DFT results

DFT-PBE gives NaLiClBr (R3m) a VRH shear modulus G of 11.31 GPa, a Hill Young's modulus EH of 29.42 GPa, an elastic tensor component C11 of 38.24 GPa, an elastic tensor component C12 of 19.75 GPa and an elastic tensor component C13 of 14.67 GPa.
DFT (r2SCAN) predicts that TiO2(B) (C2/m) (+2% uniaxial strain along [010]) has a calculated direct band gap of 3.267 eV. In experiments on unstrained TiO2 (anatase, I41/amd), the smallest direct gap is 3.5 eV.
DFT (r2SCAN) predicts that Ge2Si3 (R-3m) has a cell volume per atom of 21.1 Å³/atom.
DFT-PBEsol predicts that a two-dimensional (2D) nanosheet of nickel monoxide (NiO) has a net magnetic moment μ of 0.53 μ_B/atom.
PET-OMAD-S (machine-learned potential) gives Al3Ga3N4Sb2 (Amm2) (remark: doubtful: it includes the strain energy of another functional's geometry) an E_form of -0.27 eV atom⁻¹.
DFT-PBEsol gives GeSi2O6 (C2) (lattice fixed to that of ZrSi2O6) an average electron effective mass of 0.52 mₑ.
DFT (r2SCAN) gives NiAuAg6In4 (Cm) ((010) biaxial strain, ε = -2%) a lattice constant a of 9.977 Å, a length of lattice vector b of 9.868 Å, a unit-cell parameter c of 5.021 Å, a mass density of 10.53 g/cm³, a mean nearest-neighbour distance of 2.815 Å and a shortest In–X distance (X in the first shell) of 2.751 Å.
PBEsol+SOC predicts that potassium scandium tetrafluoride (KScF4) (I-4m2) (lattice fixed to that of KGaF4) has a calculated direct band gap of 6.348 eV.
MACE-MPA-0 (machine-learned potential) predicts that BiPO5 (Cc) (remark: without LO-TO splitting) has a highest-frequency Γ mode without LO–TO splitting of 1144 cm^-1.
DFT-PBEsol gives a two-dimensional (2D) nanosheet of HfSn3S8 a lattice constant a of 7.277 Å, a mean nearest-neighbour distance of 2.555 Å, a height difference Δz between the highest and lowest atoms of 2.951 Å, a shortest Hf–X distance (X in the first shell) of 2.553 Å and a longest Hf–neighbour distance in the first coordination sphere of 2.553 Å.
PET-MAD-S 1.6 (machine-learned potential) predicts that Pd8PI (P-4) has an elastic tensor component C44 of 33.75 GPa.
MACE-MPA-0 (machine-learned potential) gives Y3O4Cl (P4/mmm) a softest optical mode frequency at q = 0 (negative if unstable) of -91.82 cm^-1.
PET-MAD-S 1.6 (machine-learned potential) predicts that ordered Si1.5Ge1.5N4 (R3) (remark: without LO-TO splitting) has a highest-frequency Γ mode without LO–TO splitting of 917 cm^-1.
EAM (force field) gives Fe5Co4Pt (P4/mmm) (remark: doubtful: it relaxed to a cell whose proportions differ from the given one's by over 8%) an elastic tensor component C44 of 128.0 GPa, an isotropic Poisson ratio (VRH) of 0.339, a longitudinal acoustic velocity (polycrystalline average) of 5.423 km/s, a polycrystalline transverse sound velocity of 2.678 km/s and a Debye temperature ΘD from the average sound velocity of 396.8 K.
DFT-PBEsol predicts that Mg2GePBr3 (P4/mmm) has a cell volume per atom of 23.0 Å³/atom.
DFT-PBE predicts that ordered W0.75Mo0.25Si2 (C2/m) (-1.5% [010] uniaxial strain) has a calculated bandgap energy of 0.00 eV.
MACE-MPA-0 (machine-learned potential) predicts that Cu2InGaO4 (P-3m1) has a softest optical mode frequency at q = 0 (negative if unstable) of 44.70 cm^-1.
DFT-PBE gives Cs2Zn3N2Se (P6/mmm) (pressurized to 4.5 GPa) a (V − V0)/V0 of -14.56 %.
WC predicts that ScAlO3 (R3c) (remark: doubtful) has an average electron effective mass of 2.75 mₑ.
WC gives Ca3In (Fm-3m) an electronic DOS in a window of about ±0.2 eV centered on the Fermi energy of 0.665 states/eV per atom and a mean carrier speed at the Fermi energy of 4.155 10⁵ m/s.
DFT-PBE gives PtCoNi2Si8 (Cm) a mass density of 5.924 g/cm³, a mean nearest-neighbour distance of 2.340 Å, a lattice constant a of 12.92 Å, a length of lattice vector b of 3.879 Å, a unit-cell parameter c of 6.762 Å and a cell angle beta (conventional cell) of 99.53 deg.
SevenNet-0 (machine-learned potential) predicts that HfPt5 (F-43m) has an E_form of -0.55 eV atom⁻¹.
RPBE predicts that LiSrTiH6 (F-43m) (remark: doubtful: it includes the strain energy of another functional's geometry) has an E_form of -0.21 eV atom⁻¹.
SevenNet-0 (machine-learned potential) gives KBiO2 (R-3m) a K0 of 57 GPa.
DFT-PBE predicts that MnCuInAl (P4mm) has an electronic DOS in a window of about ±0.2 eV centered on the Fermi energy of 0.429 states/eV per atom, a mean carrier speed at the Fermi energy of 4.300 10⁵ m/s, an electron spin polarization in an energy window around EF of -5.65 % and a max. atomic spin moment ms of 2.733 μ_B.
DFT-PBE predicts that Pt2Sb (P4/nmm) has a cell volume per atom of 18.6 Å³/atom.
DFT-PBEsol gives Mg2Zn2S3Se (P3m1) (-0.8% biaxial strain in the (0001) plane) a lattice constant a of 3.912 Å, a unit-cell parameter c of 12.95 Å, a mass density of 3.430 g/cm³, a mean nearest-neighbour distance of 2.379 Å, a shortest S–X distance (X in the first shell) of 2.315 Å and a longest S–neighbour distance in the first coordination sphere of 2.455 Å.
r2SCAN+D4 predicts that 6H-SiC (P63mc) (+1.2% biaxial strain in the (11-20) plane) has an average electron effective mass of 0.48 mₑ. In the lab, unstrained SiC (6H, P63mc) shows an electron mass of 0.69 m_e.
SevenNet-0 (machine-learned potential) gives RuCo2PtSi8 (R3m) (-3% biaxial strain in the (0001) plane) a cell volume per atom of 13.9 Å³/atom.
TPSS predicts that Ti3SnO8 (R-3) has a calculated direct band gap of 1.987 eV.
DFT-PBEsol gives Ta3CN2 (Amm2) (-3.6% (001) biaxial strain, out-of-plane dimension fixed) a mean nearest-neighbour distance of 2.046 Å, a shortest C–X distance (X in the first shell) of 2.050 Å and a longest C–neighbour distance in the first coordination sphere of 2.111 Å.
vdW-DF-cx gives InB3Sb4 (P-43m) (remark: without LO-TO splitting) a highest-frequency Γ mode without LO–TO splitting of 521 cm^-1.